First-principles data

According to rev-vdW-DF2//r2SCAN+rVV10, tricarbonyl(2,3-dimethylbutadiene)ruthenium adsorbed on a full inhibitor layer of trimethoxy(propyl)silane (bound by Si(nPr)(OMe)3 + H* → SiC5H13O2* + CH4O; 2.8 per nm²) on amorphous SiO₂ with 4.1 OH/nm² (1.45 nm² cell) (remark: not checked against measurements; one patch of a glass that a learned potential made; the slab has a lower form) has an adsorption energy for molecular (undissociated) adsorption, negative if favorable of -0.55 eV. According to r2SCAN+rVV10, a shorted HfO₂-based FeCAP (Pca21 phase, (111) orientation) with Rh(111) electrodes (6 cation planes thick, fcc Rh strained to fit the film, abrupt single-domain model, polarization counted from cubic fluorite) (remark: the same calculation in HSE06 missed its lab check) has a conduction-band offset from the electrode Fermi level (P away from the interface) of 2.34 eV, an EC − EF at the interface that the polarisation points towards of 2.44 eV, a φBp at the interface where P points from the electrode into the film of 2.60 eV and a depth of the valence-band maximum below the electrode Fermi level (P toward the interface) of 2.50 eV. According to scalar-relativistic CCSD(T), an isolated pair of neutral Rh and W atoms (lowest electronic state found, relative to the separate atoms) (remark: not checked against measurements) has a two-body interaction energy at 0.4 Å separation of 7534.0 eV, a two-body interaction energy at 0.45 Å separation of 5221.6 eV, a two-body interaction energy at 0.5 Å separation of 3674.2 eV, a two-body interaction energy at 0.6 Å separation of 1964.1 eV, a two-body interaction energy at 0.7 Å separation of 1118.6 eV and a two-body interaction energy at 0.8 Å separation of 648.7 eV. At the transition-state theory on CCSD(T)//PBE0-D3(BJ) level, the gas-phase reaction HfCl3(NiPr2) → HfCl3(NHiPr) + propene (remark: not checked against measurements) shows a log10[k∞(200 °C)/s⁻¹] of -17.4, a log10[k∞(300 °C)/s⁻¹] of -11.9 and a log10[k∞(400 °C)/s⁻¹] of -8.0.